According to r2SCAN meta-GGA, monoclinic AcP2O6Cl in C2/c has an n-type DOS effective mass of 1.1 mₑ, an effective density of states for electrons at room temperature of 3e+19 cm⁻³, a ΔE to next CB of 0.62 eV, an effective mass (holes) of 9.8 mₑ, a mh* (DOS) of 8.2 mₑ and a NV (300 K) of 5.9e+20 cm⁻³. At the HSE06 hybrid DFT level, In5Cl9 in R-3c shows a computed electronic band gap of 3.68 eV. At the r2SCAN+rVV10 level, orthorhombic La4SrSb5 in Immm shows an occupied Sb 5p band centre relative to EF of -1.13 eV. According to r2SCAN meta-GGA, monoclinic Ga3RhSr3 in C2/m has a volume per atom of 27.0 Å³ per atom. According to r2SCAN meta-GGA, orthorhombic Fe5Mn in Cmmm has a principal EFG component Vzz at the Mn site of 0.14 ×10²¹ V/m², an EFG asymmetry parameter η at the Mn site of 0.38, a magnitude of the Mn quadrupole coupling constant of 1.08 MHz and a position of the highest-frequency peak in the manganese NQR spectrum of 0.316 MHz. At the r2SCAN meta-GGA level, rhombohedral PdSeF6 in R-3 shows a critical temperature for antiferromagnetic order of 75 K, a magnetic ordering temperature in the mean-field approximation of 102 K, a Curie-Weiss temperature θCW of -145 K, a magnon bandwidth of 32 meV, a fastest spin-wave speed of 21 km/s and a min. magnon speed of 15 km/s. According to r2SCAN meta-GGA, La2Ir4SnSb3 in P-4m2 has a computed electronic band gap of 0.00 eV. According to r2SCAN meta-GGA, Hf2Pt3Au3 in R32 has a 5d-projected local density of states at the Fermi level per eV per hafnium atom of 0.65, a 5d-projected local density of states at the Fermi level per eV per platinum atom of 0.28 and a 5d-projected local density of states at the Fermi level per eV per gold atom of 0.095.